formula & system & functional & Cl surface-atom displacement along the outward normal, referenced to the slab center [Å] \\
\hline
elpasolite Cs$_{2}$LiLuCl$_{6}$ & (110) surface, a half-occupied layer of Cl termination above Cs$_{2}$LiLuCl$_{2}$ & r2SCAN+rVV10 & -0.04 \\